First-principles data

beta-Si3N4 (space group P63/m), carbon–germanium complex (C_N–Ge_Si), charge 0, spin 1/2, on the N site with 3 Si at a mean 1.73 Å, about Cs symmetry, nucleus: N with 3 Si at 1.73 Å, 2.85 Å from the atom with the most spin, mean of 2 alike by PBEsol on HSE06 geometries → isotropic ¹⁴N hyperfine coupling a 2.16 MHz, axial ¹⁴N hyperfine coupling b (A∥ = a + 2b) 1.02 MHz, quadrupole coupling eQVzz/h of ¹⁴N -2.11 MHz, net spin on the atom (in its Voronoi cell) 0.017 electrons
Si2N2O (space group Cmc21), Cu on Si's site, charge 0, spin 3/2, about C1 symmetry, nucleus: N with 2 Si at 1.75 to 1.77 Å and 1 Cu at 1.89 Å, 1.89 Å from the atom with the most spin by r2SCAN on HSE06 geometries (remark: in a test radical the isotropic part was over 25% off the all-electron value) → isotropic ¹⁴N hyperfine coupling a 25.2 MHz, axial ¹⁴N hyperfine coupling b (A∥ = a + 2b) 7.00 MHz
wurtzite AlN (space group P63mc), vacancy on the aluminum sublattice (V_Al), charge 0, spin 3/2, about C3v symmetry, nucleus: N with 4 Al at 1.88 to 1.91 Å, 5.04 Å from the atom with the most spin, mean of 3 alike by r2SCAN on HSE06 geometries (remark: in a test radical the isotropic part was over 25% off the all-electron value) → isotropic ¹⁴N hyperfine coupling a 1.01 MHz, axial ¹⁴N hyperfine coupling b (A∥ = a + 2b) 0.58 MHz
wurtzite GaN (space group P63mc), substitutional cobalt on the gallium site (Co_Ga), charge 0, spin 2, about Cs symmetry, nucleus: N with 3 Ga at 1.94 to 1.95 Å and 1 Co at 1.96 Å, 1.96 Å from the atom with the most spin, mean of 3 alike by DFT-HSE06 → isotropic ¹⁴N hyperfine coupling a 7.15 MHz, axial ¹⁴N hyperfine coupling b (A∥ = a + 2b) 1.57 MHz, quadrupole coupling eQVzz/h of ¹⁴N -0.40 MHz, field-gradient asymmetry η 0.89, net spin on the atom (in its Voronoi cell) 0.188 electrons, net s spin on the atom (in its PAW sphere) 0.011 electrons
h-BN, vacancy on the boron sublattice (V_B), at the measured lattice, charge -2, spin 1/2, about Cs symmetry, nucleus: N with 2 B at 1.39 to 1.40 Å, with the most spin, mean of 2 alike by DFT-HSE06 → isotropic ¹⁴N hyperfine coupling a 100 MHz, axial ¹⁴N hyperfine coupling b (A∥ = a + 2b) 22.0 MHz, net spin on the atom (in its Voronoi cell) 0.446 electrons, net s spin on the atom (in its PAW sphere) 0.039 electrons, net p spin on the atom (in its PAW sphere) 0.315 electrons
HfZrO4 (space group Pc), nitrogen at an interstitial site (N_i), polar orthorhombic phase, Hf and Zr in alternate (001) planes, charge +2, spin 1/2, about C1 symmetry, nucleus: N with 2 O at 1.31 to 1.37 Å, 1 Zr at 2.16 Å and 1 Hf at 2.37 Å, part of the defect and with the most spin by DFT-HSE06 → isotropic ¹⁴N hyperfine coupling a 38.0 MHz, axial ¹⁴N hyperfine coupling b (A∥ = a + 2b) 36.6 MHz, quadrupole coupling eQVzz/h of ¹⁴N 4.84 MHz, field-gradient asymmetry η 0.25, net spin on the atom (in its Voronoi cell) 0.583 electrons, net s spin on the atom (in its PAW sphere) 0.020 electrons
bixbyite In2O3, germanium–nitrogen complex (Ge_In–N_O), charge +1, spin 1/2, on the In site with 6 O at a mean 2.18 Å, about C1 symmetry, nucleus: N with 1 Ge at 1.96 Å and 3 In at 2.21 to 2.50 Å, part of the defect and with the most spin by PBEsol on HSE06 geometries (remark: this charge is never the stable one) → isotropic ¹⁴N hyperfine coupling a 20.9 MHz, axial ¹⁴N hyperfine coupling b (A∥ = a + 2b) 31.9 MHz, quadrupole coupling eQVzz/h of ¹⁴N 3.97 MHz, net spin on the atom (in its Voronoi cell) 0.719 electrons